{"formula": "amorphous In-Ga-Zn oxide (In:Ga:Zn = 1:4:1)", "case": "O atom (bonded to 2 In and 1 Ga at 1.83 to 2.15 Å), defect-free, quenched sample 8", "xc": "r2SCAN meta-GGA", "remark": "such values missed their lab check; a learned potential made the glass", "quadrupole coupling C_Q of ¹⁷O [MHz]": 4.84, "field-gradient asymmetry η": 0.54}
{"formula": "(101) surface of α-cristobalite SiO2 with 4.9 Q³ silanols per nm²", "case": "reaction O-GaMe2* + MeNH2 → O-GaMe(NHMe)* + CH4 (co-reactant's ligand exchange; following O-H* + GaMe3 → O-GaMe2* + CH4; the grafted Ga is bonded to one O and one OH of the surface), 1.63 nm² cell", "xc": "transition-state theory on HSE06-D3(BJ)//r²SCAN+rVV10", "remark": "r2SCAN+rVV10 missed its lab check on barriers", "log10 of the rate constant of crossing the barrier in s⁻¹ (from the adsorbed state, 100 °C)": -4.5, "log10 of the rate constant of crossing the barrier in s⁻¹ (from the adsorbed state, 200 °C)": -1.0, "log10 of the rate constant of crossing the barrier in s⁻¹ (from the adsorbed state, 300 °C)": 1.3, "log10 of the rate constant of crossing the barrier in s⁻¹ (from the adsorbed state, 400 °C)": 2.9}
{"formula": "Ru", "sg": "P63/mmc, hexagonal", "case": "Ta_Ru-O_i pair, 96-site supercell, 1.91 Å apart, sharing no host neighbours, O beside 3 Ru", "xc": "r2SCAN meta-GGA", "change in the relaxation volume on pairing [Å³]": 0.2, "largest displacement of a host atom [Å]": 0.24, "Bader charge of Ta [e]": 1.54, "shortest Ta-Ru distance [Å]": 2.49, "displacement of Ta off the lattice site [Å]": 0.35, "Bader charge of O [e]": -1.05}
{"formula": "hydroxylated hexagonal La2O3(0001), with 10.0 OH per nm²", "case": "band of the bend of OH bonded to three La (the highest in wavenumber of 3 such; one mode per cell) at the reacting site after the step O-H* + HfCl4 → O-HfCl3* + HCl, 1.2 nm² cell", "xc": "GGA-PBEsol", "remark": "such values missed their lab check in r2SCAN+rVV10; one of several forms of this termination; the product may have lower forms", "harmonic wavenumber [cm-1]": 730}
{"formula": "monoclinic HfO2", "sg": "P21/c", "case": "Zr on Hf's site next to Zr on Hf's site, charge -1, spin 1/2, about C1 symmetry, nucleus: Zr with 7 O at 2.10 to 2.27 Å, part of the defect, 3.29 Å from the atom with the most spin", "xc": "PBEsol on HSE06 geometries", "remark": "not checked against measurements", "quadrupole coupling eQVzz/h of ⁹¹Zr [MHz]": -17.4}
{"formula": "GaAs", "case": "complex formed by antisite As on the Ga sublattice and H in an interstitial position, charge +1, C3v symmetry, local vibrational mode: the highest of 2, mainly a stretch of As-H", "xc": "r2SCAN meta-GGA", "isotope shift of the harmonic wavenumber (D in place of the defect's H) [cm-1]": -608.3, "harmonic H/D wavenumber ratio (D in place of the defect's H)": 1.406}
{"formula": "Ge_2Si≡Ge• centre near the interface of SiO2 on relaxed Si0.25Ge0.75(001)", "case": "0.5 Å into the Si0.25Ge0.75 from interface 2, total charge +1, reaction: Ge-H → bare Ge + H in a nearby bond", "xc": "HSE06 hybrid DFT", "remark": "one path at one site in one model; the products have a lower arrangement; this method missed its lab check", "energy of the final state relative to the neutral passivated site alone and a hole at the valence edge of Si0.25Ge0.75 [eV]": 1.96}
{"formula": "rearranged, fluorinated (10-10) surface of wurtzite ZnO with fluorine on it, after exchange of 1.5 oxygen atoms per square nanometer for 2 F each", "case": "1.34 nm² cell", "xc": "rev-vdW-DF2//r²SCAN+rVV10", "remark": "a rebuilt layer, which a real surface needn't reach", "shift of the vacuum level from the unmodified surface (against the potential deep in the slab) [eV]": 0.19}
{"formula": "amorphous In-Ga-Zn oxide (In:Ga:Zn = 2:1:3)", "case": "O atom (bonded to 1 Ga and 3 Zn; 3.48 Å from the defect) at interstitial H (charge -1; as a hydroxyl; nearest metals Zn at 2.5 Å, Zn at 2.5 Å, In at 2.7 Å, Ga at 2.7 Å and Zn at 3.2 Å)", "xc": "r2SCAN meta-GGA", "remark": "such values missed their lab check; a learned potential made the glass; it may ionize in a larger cell; metals trap two of the electrons, and in HSE06 such forms are almost never as stable as charge +1", "quadrupole coupling C_Q of ¹⁷O [MHz]": -1.78, "field-gradient asymmetry η": 0.56}
{"formula": "AlSb (F-43m) at a substitutional Be doping level of 2.7×10²⁰ cm⁻³ (Al-site dopant fraction x = 1.56%)", "case": "periodic array of neutral dopants, at the undoped r2SCAN+rVV10 lattice, no spin-orbit coupling", "xc": "LAK on r²SCAN geometries", "remark": "not checked against measurements", "band velocity relative to the undoped band's (corrected for the array's band folding, at the Fermi surface)": 0.99, "spectral weight kept by the unfolded band (at the Fermi surface) [%]": 98, "share of the band on Be (at the Fermi surface) [%]": 0.6, "share of the band on the replaced atom before doping (at the Fermi surface) [%]": 0.2}
{"formula": "gaseous HiPr-amd", "case": "name: N,N'-diisopropylacetamidine", "xc": "G0W0@ωB97X-D3(BJ)//ωB97X-D3(BJ)", "binding energy of occupied level 13 (counted from the highest, with levels of like energy grouped) [eV]": 15.3, "binding energy of occupied level 14 (counted from the highest, with levels of like energy grouped) [eV]": 16.2, "binding energy of occupied level 15 (counted from the highest, with levels of like energy grouped) [eV]": 16.6, "binding energy of occupied level 16 (counted from the highest, with levels of like energy grouped) [eV]": 17.8, "binding energy of occupied level 17 (counted from the highest, with levels of like energy grouped) [eV]": 19.6, "binding energy of occupied level 18 (counted from the highest, with levels of like energy grouped) [eV]": 19.9}
{"formula": "the reaction CH3Br* → CH3* + Br* on Mo/Si-terminated tetragonal MoSi2(110)", "xc": "harmonic transition-state theory on RPBE//rev-vdW-DF2", "log10 of the forward rate constant in s⁻¹ (200 °C)": 3.5, "log10 of the forward rate constant in s⁻¹ (300 °C)": 5.1, "log10 of the forward rate constant in s⁻¹ (400 °C)": 6.3, "log10 of the backward rate constant in s⁻¹ (300 °C, per site at unit coverages)": -2.8, "log10 of the reaction probability per collision from the gas (300 °C)": -8.8}
{"formula": "H in an interstitial position in amorphous In-Ga-Sn-Zn oxide (In:Ga:Sn:Zn = 2:1:1:2)", "case": "mean over sites", "xc": "HSE06 (relaxed in HSE06)", "remark": "a learned potential made the glass; probably too shallow; leaves out levels buried in the valence band, so may be too shallow", "filled Kohn-Sham level of H relative to the conduction band minimum (charge -1) [eV]": -1.96}
{"formula": "(111)-oriented Co surface", "sg": "Fm-3m, cubic", "case": "unreconstructed", "xc": "RPBE on rescaled PBEsol geometries", "remark": "not checked against measurements", "surface energy [J/m2]": 1.84, "experimental value": "Co (Fm-3m): mean surface energy 2.282 J/m² (high temperature, near melting point)"}
{"formula": "interstitial O atom in the vicinity of the a-Al2O3/a-InGa3Zn2O8 interface", "case": "0.8 Å into the amorphous InGa3Zn2O8 from interface 1, bonded to 1 O + 1 Zn at charge +1, bonded to 1 Al + 1 Ga + 1 Zn at charge -2", "xc": "r2SCAN meta-GGA", "remark": "one site in one model; the glass itself may hold the carrier; the same calculation in HSE06 missed its lab check", "transition level above valence band of amorphous InGa3Zn2O8 (+1/0) [eV]": 0.71}
{"formula": "free-standing ZrO2 slab (parent phase: polar orthorhombic Pca21, orientation: (001), cation layers: 6)", "case": "polar axis c, 1×2 cell, with 2 × (OH⁻ added on the positive face and H⁺ added on the negative face), doped with 2 In for Zr and 1 O vacancy per 53 Å² cell, dopants in the outermost cation layer at the polarization's negative face", "xc": "LDA on r²SCAN+rVV10 geometries", "remark": "not checked against measurements", "solution energy (taking up bixbyite In2O3 and giving off monoclinic ZrO2) [eV per In]": -0.260}